First-principles data

According to DFT-r2SCAN, the (11-1) surface of Ag3PO4 (silver phosphate) (space group C2/c, #15) (top layer a half layer of Ag, then O, from the bulk band edges) has an ionization energy of 5.8 eV.
At the r2SCAN+rVV10 level, a self-trapped hole polaron in zinc-blende indium phosphide (space group F-43m, #216) (remark: no self-trapped carrier was found) shows a trapping energy of 0.00 eV.
According to DFT-r2SCAN, the (112) surface of La2Ir3PtAl4 (space group P-4m2, #115) (top layer IrAl, then La2IrPtAl2) has a tensile surface stress averaged over directions of 1.5 N/m.
At the r2SCAN+rVV10 level, the (0001) surface of SiAsSe3 (space group R-3, #148) (top layer 3 Se, then Si, from the bulk band edges) shows an ionization energy of 5.3 eV.
At the DFT-r2SCAN level, the (011) surface of NbCo2B (space group P21/c) (ending in Co over B) shows a moment within spheres of topmost atoms (Co) of 1.59 μB.
According to DFT-HSE06, V_Ga in AgCd2GaS4 (space group I-42m, #121) (remark: further charges may be stable) has a transition level above valence band (+3/+1) of 0.47 eV, a transition level below conduction band (+3/+1) of 1.63 eV, a transition level above valence band (+1/-1) of 1.00 eV, a transition level below conduction band (+1/-1) of 1.10 eV, a transition level above valence band (-1/-3) of 1.91 eV and a transition level below conduction band (-1/-3) of 0.19 eV.
According to r2SCAN+rVV10, Vac_O[0] in VO(PO4) (vanadyl phosphate) (space group P4/n, #85) (2c position, (x, y, z) = (0.25, 0.25, 0.67), oxygen-rich environment) has a formation energy of 3.6 eV.
According to r2SCAN+rVV10, the (010) surface of Sr5In2Bi6 (space group Pbam, #55) (top layer Sr, then Bi) has an outer atoms move out from slab middle (Sr) of -0.38 Å.
At the DFT-HSE06 level, the (001) surface of Ag2CuPS4 (space group I-4, #82) (top layer Ag (out of AgCu), then 2 S, from the bulk band edges) shows an electron affinity of 3.2 eV.
At the DFT-HSE06 level, V_F in BaZnF4 (barium zinc fluoride) (space group Cmc2_1, #36) (4a (0, 0.47, 0.36)) shows a transition level above valence band (+1/-1) of 5.22 eV and a transition level below conduction band (+1/-1) of 1.92 eV.
At the DFT-HSE06 level, F_S in HfSnS3 (space group Pnma, #62) (Wyckoff site 4c, atomic coordinates 0.17, 0.25, 0.49) shows a transition level above valence band (+1/0) of 1.65 eV and a transition level below conduction band (+1/0) of 0.02 eV.
At the r2SCAN with HSE06 band edges level, Li_Mg in ordered Mg0.75Hg0.25O (space group Cmmm, #65) (4f site at (0.25, 0.25, 0.5)) (remark: further charges may be stable) shows a unpaired electrons (charge 0) of 1 and a unpaired electrons (charge -1) of 0.00.